Within r2SCAN meta-GGA, MoTc4BeSi2 in I4/mcm is found to have a calculated energy band gap of 0.00 eV.

Within HSE06 hybrid DFT, Ca3Cr2O8 in C2/c is found to have a calculated energy band gap of 2.44 eV.

PbNb2O6 in C2/c was studied in G0W0 with spin-orbit coupling, where its calculated energy band gap equals 4.41 eV.

MgHf3N4 in Pm-3m was studied in r2SCAN meta-GGA, where its ρ equals 11.37 g cm⁻³, its formation energy ΔEcp relative to the most competing phases equals -18 meV per atom and its DOS(EF) equals 0.14 per eV per atom.

LaRh3Ga2 in P6/mmm was studied in r2SCAN meta-GGA, where its V/N equals 17.5 Å³ per atom.

Sb12SiO20 in I23 was studied in r2SCAN with the gap of HSE06, with independent particles, where its thin-film extinction coefficient (k) at λ = 248 nm equals 1.07 and its n_film(248 nm) equals 2.84.

Al5C3N in P63/mmc was studied in Boltzmann equation in r2SCAN, where its wave-like tunneling fraction of the lattice thermal conductivity at 300 K from the Boltzmann transport equation with r2SCAN equals 4.08 %, its highest-to-lowest directional ratio of lattice thermal conductivity κl at 300 K obtained by solving the BTE with r2SCAN force constants equals 1.06, its κ_lat along the lowest-conductivity axis (T = 300 K, BTE, r²SCAN) equals 15.15 W/m-K, its r2SCAN Boltzmann-equation mean phonon linewidth relative to frequency at 300 K equals 1.97 % and its average lattice thermal conductivity at 300 K from the Boltzmann transport equation with r2SCAN equals 15.76 W/m-K.

BaSrGe in Pnma (temperature: 300) was studied in Boltzmann equation in the hybrid HSE06, where its mean ratio of phonon linewidth to phonon frequency at 300 K from the Boltzmann equation with HSE06 force constants equals 2.60 % and its coherence fraction κC/κL at 300 K (HSE06, BTE) equals 15.96 %.

Sc2ZnB6 in P6/mmm was studied in r2SCAN meta-GGA, where its net spin moment equals 0.00 μB per atom.

Na3CaFe2(PO4)3 in R-3c was studied in r2SCAN+U, with HSE06's ε∞, where its 1/ε∞ − 1/ε_0 equals 0.271.

CdIn2SnP4(110) surface in I-42m was studied in r2SCAN+rVV10, where its specific surface energy equals 0.84 J m⁻².

NaAgSb2 in Pna21 (temperature: 900, bands: hse06, carriers: electrons, doping: 19) was studied in AMSET without the carriers' screening of phonons (r2SCAN's bands fitted to HSE06's, with spin-orbit coupling), where its Fröhlich scattering fraction for electrons in the impurity-free crystal at 900 K equals 81 %, its Fröhlich scattering rate for electrons in the pristine material at 900 K equals 71.4 per ps and its AMSET thermopower at n = 10¹⁹ cm⁻³ and T = 900 K equals -484 μV K⁻¹.